Compound	Space group	System	Method	Remark	Result	experimental value
CoSi	P213	free-standing 2.41 nm thick (100) film, 44 atomic layers, both faces Co/Si-terminated and cut 0.87 Å above the next Co/Si layer, 300 K, current along the more conductive in-plane <100> axis, by projection on atomic spheres	DFT-r2SCAN	magnetic here, unlike the bulk, perhaps spuriously; functionals differ widely on its moments	share of the ballistic conductance (layer 19 from the top, Si) 0.1 %; share of the ballistic conductance (layer 20 from the top, Co) 1.7 %; share of the ballistic conductance (layer 21 from the top, Co) 2.1 %; share of the ballistic conductance (layer 22 from the top, Si) 0.1 %; share of the ballistic conductance (layer 23 from the top, Si) 0.1 %; share of the ballistic conductance (layer 24 from the top, Co) 2.1 %	-
the gas-phase dissociative electron attachment e⁻ + tBu-dad → (CH3)3CNCHCHNC(CH2)(CH3)2⁻ (rearranged) + H	-	parent molecule: 1,4-di-tert-butyl-1,4-diazabutadiene	r2SCAN-D4//ωB97X-D3(BJ)	not checked against measurements	thermochemical threshold energy at 0 K 2.46 eV	-
monoclinic Hf0.5Zr0.5O2 (P21/c)	-	stress-free, one quasi-random Hf16Zr16O64 cell	DFT-PBEsol	-	shortest edge of the pseudocubic cell 5.112 Å; middle edge of the pseudocubic cell 5.194 Å; longest edge of the pseudocubic cell 5.283 Å	-
4H-SiC	-	substitutional magnesium impurity at the silicon site, 4H polytype, charge 0, spin 1, on the quasi-cubic site of Si, about Cs symmetry, nucleus: Si with 4 C at 1.86 to 1.90 Å, 1.86 Å from the atom with the most spin	DD-PBE0 on HSE06 geometries	the isotropic part lacks core polarization	isotropic ²⁹Si hyperfine coupling a 12.7 MHz; axial ²⁹Si hyperfine coupling b (A∥ = a + 2b) 0.09 MHz	-
unsupported 2-cation-layer (100) slab cleaved from ferroelectric o-HfO2 (Pca21)	-	polar axis c, with 2 H2O taken up on each face per 25 Å² cell	HSE06 on r2SCAN+rVV10 geometries	the same calculation in r2SCAN+rVV10 missed its lab check	surface energy (mean of both faces, relative to the crystal and free H2O at 0 K) 0.02 J/m2	-
a-GaZnO (Ga:Zn = 1:2)	-	O atom (bonded to 1 Ga and 2 Zn; 3.28 Å from the defect) at an O vacancy holding two H (charge 0; as two H on metals; the missing O was bonded to 2 Ga and 1 Zn; nearest metals Ga at 1.8 Å, Zn at 2.0 Å, Zn at 2.5 Å, Zn at 2.6 Å and Zn at 3.5 Å)	LAK on r2SCAN geometries	such values missed their lab check; a learned potential made the glass; includes a lasting rearrangement of the glass	quadrupole coupling C_Q of ¹⁷O -4.01 MHz	-
Os2Al3	#139	substitutional O (O_Os) in the off-centre configuration	LAK + defect scattering theory	not checked against measurements; spin-orbit coupling would change it	residual resistivity in the dilute limit (averaged over directions) 54.6 μΩ cm per at.%	-
adsorbate-free Mo (110) facet	-	C atom (in CO; bonded to O, and to 3 Mo of the surface) of the adsorbed product of the step Mo(CO)6 → Mo(CO)5* + CO*, coverage 0.89 per nm²	PBEsol ΔSCF on r2SCAN+rVV10 geometries	not checked against measurements; the product may have lower forms	core-level C 1s binding-energy shift (relative to C bonded to O and Mo in gaseous hexacarbonylmolybdenum, after adding the adsorbate-free surface's work function) -3.93 eV	-
gaseous AlH2I	-	-	PBE0-D3(BJ)	-	dipole moment 1.02 D; HOMO energy -7.69 eV; calculated HOMO-LUMO gap 5.80 eV; zero-point energy 36.2 kJ/mol; standard entropy at 298 K 273 J/(mol K); harmonic wavenumber of the strongest infrared band 760 cm-1	-
initially bare MgO(100) after substitution of 5.7 O per nm², each by 2 Br	-	reaction O(surface) + Br2(g) → 2 Br(surface) + 1/2 O2(g), 1.41 nm² cell	HSE06//r2SCAN+rVV10	not checked against measurements; a rebuilt layer, which a real surface needn't reach	mean reaction energy (from zero up to this coverage) 0.82 eV	-
a-InGaZnO4 obtained at a quenching rate of 270 K ps⁻¹	-	In atom (neighbours O at 2.02, 2.04, 2.24, 2.26 and 2.37 Å; nearest metal Ga at 2.91 Å; 2.26 Å from the defect) at an O vacancy (charge +1; the missing O was bonded to 2 In and 2 Zn; nearest metals Zn at 1.9 Å, In at 2.2 Å, In at 2.3 Å, Zn at 2.5 Å and Zn at 3.2 Å)	DFT-r2SCAN	a learned potential made the glass; this form is never the stable one in HSE06	net s spin on the atom (in its PAW sphere) 0.010 electrons; net p spin on the atom (in its PAW sphere) 0.009 electrons; net d spin on the atom (in its PAW sphere) 0.007 electrons	-
Si0.25Ge0.75 (001) surface, 2×1 reconstruction, no adsorbates	-	reaction SiH3CH3(g) → SiH2CH3* + H* (dissociative adsorption) at the two atoms of one dimer (bare Si and bare Si), 2.51 nm² cell	transition-state theory on rev-vdW-DF2//r2SCAN+rVV10	r2SCAN+rVV10 missed its lab check on barriers; one random arrangement of the alloy	log10 of the rate of crossing the barrier in s⁻¹ (from the gas at 1 Torr, per free site, 300 °C) 2.1; log10 of the rate of crossing the barrier in s⁻¹ (from the gas at 1 Torr, per free site, 400 °C) 2.0; log10 of the rate of crossing the barrier in s⁻¹ (from the gas at 1 Torr, per free site, 500 °C) 2.0; log10 of the rate constant of crossing the barrier in s⁻¹ (from the adsorbed state, 300 °C) 9.2; log10 of the rate constant of crossing the barrier in s⁻¹ (from the adsorbed state, 400 °C) 9.7; log10 of the rate constant of crossing the barrier in s⁻¹ (from the adsorbed state, 500 °C) 10.0	-
pristine C54 TiSi2(001)	-	surface Ti atom (bonded to 8 Si, and to Cl of the adsorbate; 0.1 Å above the adsorbate-free surface's top heavy atom; one of 2 alike) beside intact adsorbed TaCl5, coverage 0.64 per nm²	r2SCAN on r2SCAN+rVV10 geometries	the thin slab distorts; the surface is metastable, as it has a lower form; at best metastable, as a reacted form is lower	Bader charge of Ti (ground state) 1.31 e; Bader charge of Ti (with the core hole, counting its charge) 0.92 e	-
aqueous cleavage of the Si-O bond of Si(SiH3)3-OH (a cluster model of silicon) by HF2⁻	-	3 further explicit waters, etchant at 1 mol/L, associative path	ωB97M-V/SMD//B3LYP-D4	this method missed its lab check	Gibbs energy of the reactant complex relative to the separated reactants (25 °C) 20.3 kJ/mol; Gibbs energy of the first transition state relative to the separated reactants (Si-F forms and 2 H transfers, 25 °C) 52.9 kJ/mol; Gibbs energy of the intermediate relative to the separated reactants (adduct, 25 °C) 39.4 kJ/mol; Gibbs energy of the product complex relative to the separated reactants (25 °C) -2.0 kJ/mol	-
WN	Pm-3m	Ni migration by the interstitial mechanism	RPBE on r2SCAN geometries	not checked against measurements; a lower path may be missing	migration barrier (in all three dimensions) 5.20 eV; solution energy at the highest saddle (against bulk Ni) 7.00 eV	-
layered hexagonal AlN alloyed with Mg and Si (4.17% and 4.17% of the cation sublattice, respectively), flat layers imposed	-	stress-free, one quasi-random Al44Mg2Si2N48 cell	r2SCAN+rVV10	not checked against measurements	lattice constant a 3.292 Å; lattice constant c 4.136 Å	-
cleavage of hydrogen from surface-bound CH2CHCH2, with CH2CHCH and H both staying adsorbed, on NiSi2(111) terminated by silicon	-	-	harmonic transition-state theory on optB88-vdW//rev-vdW-DF2	the same calculation in rev-vdW-DF2 missed its lab check on barriers	log10 of the forward rate constant in s⁻¹ (200 °C) -1.3; log10 of the forward rate constant in s⁻¹ (300 °C) 1.4; log10 of the forward rate constant in s⁻¹ (400 °C) 3.3; log10 of the backward rate constant in s⁻¹ (300 °C, per site at unit coverages) 1.3	-
amorphous oxide with a metal composition of In:Ga:Zn = 4:2:3	-	O atom (neighbours In at 2.10 Å (which has 6 O), In at 2.11 Å (6 O), In at 2.17 Å (6 O), Zn at 2.34 Å (5 O)), defect-free, quenched sample 2, 1 eV broadening, energy scale calibrated to ZnO's measured peak	r2SCAN with a full core hole	such values missed their lab check; a learned potential made the glass	onset of the O K-edge absorption (where the cross-section reaches 0.25 Mb) 531.36 eV; centroid of the O K-edge absorption (over 528 to 548 eV) 538.27 eV; peak energy of the O K-edge absorption (1st of 2 peaks) 533.1 eV; peak energy of the O K-edge absorption (2nd of 2 peaks) 539.1 eV	-
YPd	#63	r2SCAN structure, axes a < c < b	DFT-HSE06	-	mean Fermi velocity 6.62 ×10⁵ m/s	-
reaction [HfCl(OH)3(H2O)2] + Cl⁻ + H⁺ ⇌ [HfCl2(OH)2(H2O)2] + H2O in aqueous solution	-	-	ωB97M-V/SMD//B3LYP-D4 with 12 explicit outer waters plus a DLPNO-CCSD(T) correction found without them	not checked against measurements, and ωB97M-V/SMD's mean absolute error on binding constants is 1.8 log units	log10 of the equilibrium constant at 25 °C 0.9	-
CH2CCH2* → CH2C* + CH2* on Si-terminated IrSi(011) (lattice parameters b < a < c)	-	-	r2SCAN+rVV10//rev-vdW-DF2	the same calculation in rev-vdW-DF2 missed its lab check	activation barrier from the adsorbed reactant 1.23 eV; energy of the transition state relative to the gas-phase reactant -1.11 eV	-
beta-Si3N4	-	substitutional phosphorus impurity at the nitrogen site, charge +1, spin 1/2, on the N site with 3 Si at a mean 1.73 Å, about C3h symmetry, nucleus: Si with 4 N at 1.72 to 1.73 Å, 4.38 Å from the atom with the most spin, mean of 6 alike	r2SCAN on HSE06 geometries	this charge is never the stable one	net spin on the atom (in its Voronoi cell) 0.001 electrons	-
rutile SnO2	P42/mnm	Si on Sn's site, charge +1, spin 1/2, about C2v symmetry	r2SCAN on HSE06 geometries	-	net spin on all the O atoms 1.03 electrons; net spin on all the Si atoms -0.01 electrons; net spin on all the Sn atoms -0.02 electrons	-
H at an interstitial site in amorphous In-Ga-Zn oxide (In:Ga:Zn = 1:4:1 at. ratio)	-	174-atom sample no. 2	HSE06 (relaxed in HSE06)	a learned potential made the glass; not checked against measurements; the RPA puts such levels lower in energy	transition level below conduction band (+1/-1, between each charge's most stable site, counting only the hydride at -1) -0.52 eV; transition level below conduction band (+1/-1, between each charge's most stable site) -0.12 eV	-
hydrogen-terminated silicon (100)-(2×1) with one hydrogen atom at each end of every dimer	-	gain peak (mostly the Si-H stretch of SiH bonded to three Si) in the infrared difference spectrum (after less before, reacting groups only, field normal to the surface, 20 cm-1 line width) of the step Si-H* + MoO2Cl2 → Si-MoO2Cl* + HCl, 1.2 nm² cell	r2SCAN+rVV10	the product may have lower forms	harmonic wavenumber 2186 cm-1	-
a Ga dangling bond (backed by three N) near the interface of Al2O3 on Al0.25Ga0.75N(0001)	-	0.9 Å into the Al0.25Ga0.75N from interface 1, the Ga face, (0001), of Al0.25Ga0.75N against Al2O3, total charge 0, reaction: Ga• + H2O → Ga-OH + H	RPBE + transition-state theory with a kT/h prefactor	one path at one site in one model; the released atom ends up bonded, not free; not checked against measurements	log10 of the zero-point-corrected reverse rate per second (at 125 °C) 8.3; log10 of the zero-point-corrected reverse rate per second (at 400 °C) 10.4	-
transition state for CH3CH2SH + SiCl(OSiH3)3 → HCl + Si(OSiH3)3(SCH2CH3) in the gas phase	-	singlet path; second reactant: a molecular model of a chloride; surface modeled: silica	ωB97X-D3(BJ)	-	magnitude of the imaginary frequency 155 cm-1; total Hirshfeld charge on the first reactant's atoms 0.42 e	-
the gas-phase dissociative ionization e⁻ + PF5 → PF4 + F⁺ + 2 e⁻	-	-	CCSD(T)//ωB97X-D3(BJ)	not checked against measurements	thermochemical threshold energy at 0 K 23.02 eV	-
AgTe3	#229	r2SCAN structure	DFT-r2SCAN	without dispersion, so weakly bound layers or chains may lie too far apart; the lattice has imaginary phonons at 295 K in one or more functionals	mean Fermi velocity 10.8 ×10⁵ m/s	-
gas-phase silylation Cu(Me-amd) + SiH4 → Cu(SiH3) + HMe-amd	-	HMe-amd: N,N'-dimethylacetamidine, Me-amd: N,N'-dimethylacetamidinate	ωB97M-V//ωB97X-D3(BJ)	not checked against measurements	activation enthalpy at 298 K (from separated reactants, singlet path) -8.9 kJ/mol	-
Hf2Zn	#139	-	DFT-r2SCAN	-	lattice constant a 3.234 Å; lattice constant c 11.198 Å	a = 3.25, c = 11.21 Å (MoSi2 type)
N_O in amorphous Ga-Zn oxide (Ga:Zn = 5:1)	-	charge +1, as N bonded to an O, with O bonded to Ga at 1.90 Å, Ga at 2.13 Å, and N bonded to Ga at 1.92 Å, Ga at 1.95 Å, Zn at 2.00 Å	DFT-r2SCAN	a learned potential made the glass	O-N bond length 1.483 Å; highest harmonic wavenumber of the defect's atoms, with the host held 888 cm-1; Bader charge of that O -0.89 e; Bader charge of that N -0.92 e	-